First-principles data

| Crystal | Symmetry | System | Theory | Remark | Result |
|---|---|---|---|---|---|
| hexagonal BN | - | vacancy–carbon complex (VN–CB), at the measured lattice, charge -1, spin 1/2, about C1 symmetry, nucleus: N with 2 B at 1.47 to 1.56 Å and 1 C at 1.60 Å, 1.6 Å from the atom with the most spin | HSE06 | this charge is never the stable one | principal component of A(¹⁴N) with the smallest absolute value 3.52 MHz; nitrogen-14 hyperfine interaction tensor eigenvalue with the middle absolute value -5.39 MHz; ¹⁴N hyperfine A-tensor eigenvalue with the largest absolute value -6.69 MHz; core contribution to A_iso(¹⁴N) -2.02 MHz |
| SiMe3Cl adsorbed on AlN(0001), with three F for every four top Al atoms | - | coverage 1.00 per nm², reacted: split into SiC3H9 (on F) and Cl (on Al), 1 Si-Cl bond opened | r²SCAN+rVV10 | not checked against measurements; the slab has an unscreened polarization field; other products may be lower | reactive chemisorption energy, gas-phase reference (negative = exothermic) -2.11 eV |
| the reaction NiCl2* → NiCl* + Cl* on Ni-terminated δ-Ni2Si(100) (axes b < a < c) precovered with 7.6 CH3 per nm² | - | 1.05 nm² cell | harmonic transition-state theory on rev-vdW-DF2 | this method missed its lab check on clean surfaces' barriers; the saddle has no imaginary mode on a rigid slab; the layer rearranges into a higher form than its reference, and a lower one may exist; the search may have missed a lower arrangement of the layer | log10 kf(200 °C) in s⁻¹ 9.2; log10 kf(300 °C) in s⁻¹ 9.8; log10 kf(400 °C) in s⁻¹ 10.2; log10 of the probability of reaction per impinging gas molecule at 300 °C, provided the layer does not block it 0.0 |
| SiH₂-Si bond along an edge of a ten-atom silicon cage with H caps, as on Si(100), under aqueous H₂O₂/HCl oxidation | - | 3 extra explicit H2O, preassociated etchant at 1 mol/L, concerted oxidation | PBE0-D3(BJ)/SMD//B3LYP-D4 | this method missed its lab check | Gibbs energy of activation at 25 °C taken as the largest increase from the reactants or any preceding minimum 127.0 kJ mol⁻¹; log10 k (Eyring, per bond, k in s⁻¹, 25 °C, 1 M preassociated etchant) -9.5 |
| Ga replacing Si near the interface of Si₃N₄ on the polar Al₀.₂₅Ga₀.₇₅N surfaces | - | 2.8 Å into the amorphous Si3N4 from interface 2, the N face, (000-1), of Al0.25Ga0.75N against Si3N4, at a site bonded to 4 N | HISS | one site in one model; shallow levels aren't counted | equilibrium trap charge state with the Fermi level at Ev of Al₀.₂₅Ga₀.₇₅N 1 e; stable charge state at the CBM of Al₀.₂₅Ga₀.₇₅N -1 e |
| ZrN | Fm3̄m, cubic | substitutional Hf on the Zr site at the coherent (111) twin boundary with the mirror plane on the cation layer | r2SCAN | not checked against measurements | E_seg at the site nearest the fault plane, negative for binding 0.115 eV; E_seg at the most stable site near the fault, negative for binding -0.064 eV; Δγ per 1% of sites (dilute random solution estimate) -0.9 mJ/m² |
| initially bare Pd(111), after adsorbing 11.4 Br per nm² | - | reaction 1/2 Br2(g) → Br(surface), 0.79 nm² cell | rev-vdW-DF2//r²SCAN+rVV10 | r2SCAN+rVV10 missed its lab check; a rebuilt layer, which a real surface needn't reach; its electronic state is in doubt; r2SCAN+rVV10's magnetism here may be an artefact | mean energy change of the reaction on going from zero to this coverage -1.14 eV; coverage-averaged reaction energy, 7.6 nm⁻² → this coverage -0.72 eV |
| a-In–Ga–Zn–O with cation ratio In:Ga:Zn = 10:1:1 | - | O atom (of those within 4 Å) whose 1s level changes most at an O vacancy (charge 0) | r²SCAN ΔSCF | not checked against measurements; a learned potential made the glass; some sites may ionize in a larger cell; some sites aren't minima in HSE06; some sites include a lasting rearrangement of the glass | O 1s BE shift vs. the defect-free film's O mean (average of 26 sites) 0.06 eV; O 1s BE shift vs. the defect-free film's O mean (lowest of 26 sites) -0.57 eV; O 1s BE shift vs. the defect-free film's O mean (highest of 26 sites) 0.66 eV; dispersion (1 s.d.) of oxygen 1s core-level shifts among 26 sites 0.36 eV; mean O 1s binding-energy shift of the 4 sites coordinated by 2 In and 1 Ga, referenced to the mean for O in the defect-free film 0.20 eV; avg. ΔBE(O 1s) (6 sites bonded to 3 In, vs. mean O BE of the defect-free film) -0.19 eV |
| the reaction C2H2* + O* → CHC* + OH* on Rh(100) | - | - | optB88-vdW//rev-vdW-DF2 | not checked against measurements | reaction energy for separately adsorbed reactants and products 0.11 eV |
| bare m-HfO₂(1̄11) surface | - | surface O atom (bonded to H and 2 Hf; 0.1 Å above the adsorbate-free surface's top heavy atom) beside reacted tBuOH (split into C4H9O (on Hf) and H (on O)), 0.76 nm⁻² coverage | r²SCAN+rVV10 | other products may be lower | d(O–H) 0.96 angstrom; minimum O–Hf bond length 2.16 angstrom; longest O-Hf bond distance 2.20 angstrom |
| gaseous ZnCl(NiPr2) | - | name: chloro(diisopropylamido)zinc | binary-encounter-Bethe (BEB) theory on G0W0 levels//ωB97X-D3(BJ) | not checked against measurements | total cross section for ionization by electron impact at 10 eV 0.328 Å²; total cross section for ionization by electron impact at 12 eV 0.883 Å²; total cross section for ionization by electron impact at 15 eV 3.44 Å²; total cross section for ionization by electron impact at 20 eV 9.00 Å²; total cross section for ionization by electron impact at 30 eV 17.1 Å²; total cross section for ionization by electron impact at 50 eV 24.0 Å² |
| hydroxylated (101) face of α-cristobalite SiO₂ with 4.9 OH nm⁻² present as single silanols | - | band of the bend of CH bonded to two C and Ru (the 2nd highest in wavenumber of 6 such; one mode per cell) at the reacting site after the step O-H* + RuCpEt(CO)2 → O-Ru(C5H5)(CO)2* + C2H6, slab model with a cell area of 1.6 nm² | PBEsol | not checked against measurements; the product may have lower forms | IR intensity per cell with the field normal to the surface 0.0 km/mol |
| ordered Hf₀.₅Zr₀.₅O₂ | Pc, monoclinic | nitrogen–nitrogen complex (NO–NO), polar orthorhombic phase, Hf and Zr in alternate (001) planes, charge -1, spin 1/2, on the O site with 2 Hf and 1 Zr at a mean 2.11 Å and the O site with 2 Hf and 2 Zr at a mean 2.19 Å, about C1 symmetry, nucleus: N with 2 Hf at 2.10 to 2.17 Å and 1 Zr at 2.21 Å, part of the defect and with the most spin | HSE06 | this charge is never the stable one | p-projected spin magnetization within the atom's PAW sphere 0.510 electrons |
| HfB₂ | P6/mmm, hexagonal | silver substituting for boron (AgB), rich limits from the elemental reference phases or the onset of spontaneous vacancy formation, neglecting secondary compound phases | r2SCAN | not checked against measurements; may not be converged with the cell's size | Ag impurity formation energy in the Hf-rich limit, referenced to bulk Ag 4.43 eV; Ag impurity formation energy in the B-rich limit, referenced to bulk Ag 6.03 eV |
| zircon (ZrSiO₄) | - | vacancy–fluorine complex (VO–FO), lowest-energy structure taken separately for each charge | HSE06 | not checked against measurements | formation enthalpy change ΔHf of the defect (q = -1, EF = E_VBM) at -1.5% hydrostatic volumetric strain -8 meV; formation enthalpy change ΔHf of the defect (q = -1, EF = E_VBM) at +1.5% hydrostatic volumetric strain -11 meV; E_form(ε_biax = -2%) − E_form(ε_biax = 0), (001) plane, q = -1, EF = EV -40 meV; E_form(ε_biax = +2%) − E_form(ε_biax = 0), (001) plane, q = -1, EF = EV -107 meV; strain-induced shift in formation energy for the lowest-energy defect orientation, uniaxial stress along [100], -1% strain, q = -1, EF = E_VBM -21 meV; strain-induced shift in formation energy for the lowest-energy defect orientation, uniaxial stress along [100], +1% strain, q = -1, EF = E_VBM -32 meV |
| amorphous HfO2 on amorphous InGa3Zn2O8 | - | O atom (bonded to 3 Hf at 2.05 to 2.30 Å; 2.6 Å from the defect's centre; 1.7 Å into the amorphous HfO2 from the interface) at an O vacancy (charge +2; 1.1 Å into the amorphous HfO2 from the interface) in a stack | r²SCAN ΔSCF on HSE06 geometries | atoms' shifts narrowly missed their lab check; one small model of the interface; includes a wider rearrangement of the stack | O 1s chemical shift from the average binding energy in the bulk-like region of the amorphous HfO₂ in the absence of the defect 0.57 eV |